DFT results

When the etch step (*Si)GeCl3 + HF(g) → *SiH + GeCl3F(g) (HF breaking the last Ge-Si back bond) on (111) surface of silicon with one H atop every top-layer Si atom (lateral cell area of 1.15 nm²) is calculated with transition-state theory on r²SCAN+rVV10 (remark: this method missed its lab check on barriers), the log10 of the rate of crossing the barrier in s⁻¹ (from the gas at 1 Torr, per free site, 25 °C) is -29.3, the log10 of the rate of crossing the barrier in s⁻¹ (from the gas at 1 Torr, per free site, 250 °C) is -15.5, the log10 of the rate of crossing the barrier in s⁻¹ (from the gas at 1 Torr, per free site, 600 °C) is -8.1, the log10 of the rate constant of crossing the barrier in s⁻¹ (from the adsorbed state, 25 °C) is -24.3 and the log10 of the rate constant of crossing the barrier in s⁻¹ (from the adsorbed state, 250 °C) is -8.9.